Computed values

DFT-PBEsol predicts that diffusion of aluminum-site scandium via aluminum vacancies in theta-Al2O3 (path: the lowest for long-range travel along one line, charge -3) (remark: a rival form or path lies close; not checked against measurements) has a lowest principal value of the migration dipole tensor, P_saddle − ⟨P_ground⟩ with the ground state averaged over its orientations (positive when it dilates the lattice) of -13.9 eV, a ΔP2 (ΔP1 ≤ ΔP2 ≤ ΔP3), principal values of the saddle-point elastic dipole minus the orientation-averaged ground-state dipole, positive = expansive of 6.7 eV and a highest principal value of the activation elastic dipole tensor (saddle point minus orientation-averaged ground state, positive for expansion) of 8.5 eV.
DFT-PBEsol gives interstitial nickel (Ni_i) diffusion in cubic Y2O3 (space group Ia-3) (path: the lowest for long-range travel, charge 0) (remark: not checked against measurements) a lowest principal value of the migration dipole tensor, P_saddle − ⟨P_ground⟩ with the ground state averaged over its orientations (positive when it dilates the lattice) of -7.7 eV, a ΔP2 (ΔP1 ≤ ΔP2 ≤ ΔP3), principal values of the saddle-point elastic dipole minus the orientation-averaged ground-state dipole, positive = expansive of -3.0 eV and a highest principal value of the activation elastic dipole tensor (saddle point minus orientation-averaged ground state, positive for expansion) of 0.9 eV.
hybrid DFT (HSE06) predicts that diffusion of sulfur-site nitrogen via sulfur vacancies in cubic ZnS (path: the lowest for long-range travel, charge +1) (remark: not checked against measurements) has a lowest principal value of the migration dipole tensor, P_saddle − ⟨P_ground⟩ with the ground state averaged over its orientations (positive when it dilates the lattice) of -4.8 eV, a ΔP2 (ΔP1 ≤ ΔP2 ≤ ΔP3), principal values of the saddle-point elastic dipole minus the orientation-averaged ground-state dipole, positive = expansive of 5.8 eV and a highest principal value of the activation elastic dipole tensor (saddle point minus orientation-averaged ground state, positive for expansion) of 9.7 eV.
DFT-PBEsol gives interstitial indium (In_i) diffusion in wurtzite BeO (space group P63mc) (path: the lowest for long-range travel, charge +1) (remark: a rival form or path lies close; not checked against measurements) a lowest principal value of the migration dipole tensor, P_saddle − ⟨P_ground⟩ with the ground state averaged over its orientations (positive when it dilates the lattice) of -2.5 eV, a ΔP2 (ΔP1 ≤ ΔP2 ≤ ΔP3), principal values of the saddle-point elastic dipole minus the orientation-averaged ground-state dipole, positive = expansive of 2.2 eV and a highest principal value of the activation elastic dipole tensor (saddle point minus orientation-averaged ground state, positive for expansion) of 16.1 eV.
DFT-PBEsol predicts that Ru migration by the interstitial mechanism in cubic BAs (space group F-43m) (path: the lowest for long-range travel, charge 0) (remark: not checked against measurements) has a lowest principal value of the migration dipole tensor, P_saddle − ⟨P_ground⟩ with the ground state averaged over its orientations (positive when it dilates the lattice) of -2.6 eV, a ΔP2 (ΔP1 ≤ ΔP2 ≤ ΔP3), principal values of the saddle-point elastic dipole minus the orientation-averaged ground-state dipole, positive = expansive of 5.2 eV and a highest principal value of the activation elastic dipole tensor (saddle point minus orientation-averaged ground state, positive for expansion) of 10.8 eV.
DFT (r2SCAN) predicts that diffusion of phosphorus-site sulfur via phosphorus vacancies in cubic GaP (path: the lowest for long-range travel, charge -2) (remark: a rival form or path lies close; not checked against measurements) has a lowest principal value of the migration dipole tensor, P_saddle − ⟨P_ground⟩ with the ground state averaged over its orientations (positive when it dilates the lattice) of -23.0 eV, a ΔP2 (ΔP1 ≤ ΔP2 ≤ ΔP3), principal values of the saddle-point elastic dipole minus the orientation-averaged ground-state dipole, positive = expansive of 6.9 eV and a highest principal value of the activation elastic dipole tensor (saddle point minus orientation-averaged ground state, positive for expansion) of 9.1 eV.
DFT (r2SCAN) predicts that interstitial helium (He_i) diffusion in CuAu-type InGaAs2 (an ordered alloy, path: the lowest for long-range travel within one plane, charge 0) (remark: a rival form or path lies close; not checked against measurements) has a lowest principal value of the migration dipole tensor, P_saddle − ⟨P_ground⟩ with the ground state averaged over its orientations (positive when it dilates the lattice) of -1.9 eV, a ΔP2 (ΔP1 ≤ ΔP2 ≤ ΔP3), principal values of the saddle-point elastic dipole minus the orientation-averaged ground-state dipole, positive = expansive of 2.1 eV and a highest principal value of the activation elastic dipole tensor (saddle point minus orientation-averaged ground state, positive for expansion) of 2.5 eV.
DFT (r2SCAN) gives interstitial nitrogen (N_i) diffusion in zinc-blende InP (path: the lowest for long-range travel, charge +1) (remark: a change of spin could lower the barrier; a rival form or path lies close; this method missed its lab check) a lowest principal value of the migration dipole tensor, P_saddle − ⟨P_ground⟩ with the ground state averaged over its orientations (positive when it dilates the lattice) of -5.0 eV, a ΔP2 (ΔP1 ≤ ΔP2 ≤ ΔP3), principal values of the saddle-point elastic dipole minus the orientation-averaged ground-state dipole, positive = expansive of -2.4 eV and a highest principal value of the activation elastic dipole tensor (saddle point minus orientation-averaged ground state, positive for expansion) of 4.3 eV.